{"formula": "cubic Xe(100) on an orthorhombic In4Te3(010) substrate", "xc": "r2SCAN+rVV10 with HSE06 band edges", "valence offset (film less substrate) [eV]": -3.60, "conduction offset (film less substrate) [eV]": 2.91}
{"formula": "NiSi on a Ga2AsSb(110) substrate", "xc": "r2SCAN", "interface energy [J/m²]": 1.01}
{"formula": "InGaAs (In fraction 0.25)/GeSn (Sn fraction 0.09375) grown on Ge(110)", "xc": "HSE06 + SOC", "hole barrier from the first layer into the second [eV]": -0.638, "calculated first layer's gap [eV]": 0.977, "calculated second layer's gap [eV]": 0.364}
{"formula": "hexagonal Ti2GaC(10-10) contact on tetragonal AgInSe2(101)", "xc": "r2SCAN+rVV10 with HSE06 band edges", "remark": "this method failed a lab check: a barrier's change between two metals on one substrate", "electron barrier [eV]": -0.172, "hole barrier [eV]": 1.05}
{"formula": "monoclinic Pb2O3 (lead oxide)", "sg": "P21/c", "xc": "HSE06 with spin-orbit coupling where it matters, at 300 K", "density-of-states mass of the electrons in HSE06 [mₑ]": 2.27}
{"formula": "I-42d AgGaS2(110) on Fd-3m Si(110)", "xc": "r2SCAN+rVV10", "work of separation [J/m²]": 1.65, "shortest distance across [Å]": 2.17, "interface dipole [eV]": -0.191}
{"formula": "WSTe/ZrNI van der Waals heterostructure", "xc": "r2SCAN+rVV10 with HSE06 band edges", "remark": "unreliable, as it has next to no gap; this method failed a lab check: barrier for holes", "hole barrier from the lower sheet into the upper [eV]": -0.698}
{"formula": "β-SiB3(010) on a tetragonal CuInS2(101) substrate", "xc": "r2SCAN+rVV10 with HSE06 band edges", "valence offset (film less substrate) [eV]": -0.359, "conduction offset (film less substrate) [eV]": 0.642}
{"formula": "tetragonal CuInSe2(110) with a cubic Ag2O(110) overlayer", "xc": "r2SCAN+rVV10", "work of separation [J/m²]": 1.08, "shortest distance across [Å]": 2.05, "interface dipole [eV]": 0.0325}
{"formula": "Pnma YCuS2(100) on Pm-3m BaSnO3(100)", "xc": "r2SCAN+rVV10", "work of separation [J/m²]": 1.46, "shortest distance across [Å]": 2.31, "interface dipole [eV]": 1.72}
{"formula": "orthorhombic NbB(010) with a body-centered tetragonal In(001) overlayer", "xc": "r2SCAN+rVV10", "work of separation [J/m²]": 3.49, "shortest distance across [Å]": 2.83, "contact potential [eV]": -0.202}
{"formula": "monoclinic HfO2(10-1) on a tetragonal BaAu2O4(100) substrate", "xc": "r2SCAN+rVV10 with HSE06 band edges", "valence offset (film less substrate) [eV]": -0.696, "conduction offset (film less substrate) [eV]": 1.96}
{"formula": "Si0.6875Ge0.3125/Si0.3125Ge0.6875 on Si(001)", "xc": "HSE06 + SOC", "electron barrier from the first layer into the second [eV]": 0.145, "hole barrier from the first layer into the second [eV]": -0.390, "calculated first layer's gap [eV]": 0.896, "calculated second layer's gap [eV]": 0.651}
{"formula": "monoclinic CdTeI", "sg": "C2/m", "xc": "r2SCAN+rVV10", "bulk modulus [GPa]": 18}
{"formula": "P63/mmc La(0001) on P6422 TaSi2(0001), fit 4", "xc": "r2SCAN+rVV10", "work of separation [J/m²]": 3.09, "shortest distance across [Å]": 2.72, "contact potential [eV]": -0.860}
{"formula": "P-62m Pd2Si(0001) on P63/mmc WS2(0001)", "xc": "r2SCAN+rVV10", "shortest distance across [Å]": 2.42, "interface dipole [eV]": 0.178}
{"formula": "hexagonal CaPdCu4 intermetallic", "sg": "P-6m2", "xc": "r2SCAN", "calculated band gap [eV]": 0.00}
{"formula": "trigonal CaMg2As2(10-11) with a bcc Mo(110) overlayer", "xc": "r2SCAN+rVV10", "remark": "this method failed a lab check: work of separation", "work of separation [J/m²]": 1.72}
{"formula": "Fm-3m MgS(100) on Fm-3m LaN(100)", "xc": "r2SCAN+rVV10 with HSE06 band edges", "valence offset (film less substrate) [eV]": -0.753, "conduction offset (film less substrate) [eV]": 2.44}
{"formula": "cubic Li2Se(111) with a fcc Au(111) overlayer", "xc": "r2SCAN+rVV10", "remark": "this method failed a lab check: work of separation", "work of separation [J/m²]": 0.672}
{"formula": "Pmc21 AlGaN2(100) [wurtzite (11-20)] on F-43m BN(110)", "xc": "r2SCAN+rVV10", "work of separation [J/m²]": 1.27, "shortest distance across [Å]": 1.45, "interface dipole [eV]": -0.988}
{"formula": "monoclinic InTaO4(010) on an orthorhombic Ba2ZnSb2(010) substrate", "xc": "r2SCAN+rVV10 with HSE06 band edges", "valence offset (film less substrate) [eV]": -3.52, "conduction offset (film less substrate) [eV]": 1.22}
{"formula": "cubic PtAl(100) with a hexagonal Hf(10-10) overlayer", "xc": "r2SCAN+rVV10", "work of separation [J/m²]": 3.52, "shortest distance across [Å]": 2.58, "contact potential [eV]": -0.606}
{"formula": "rhombohedral TlBiS2(0001) on a rhombohedral Sb2Te2Se(0001) substrate", "xc": "r2SCAN+rVV10 with HSE06 band edges", "valence offset (film less substrate) [eV]": 0.393, "conduction offset (film less substrate) [eV]": 0.583}